formula  space group  functional  average electron effective mass [m0]
InSc5Al2N8 (indium scandium aluminum nitride)  I-4m2  GGA-PBE  0.36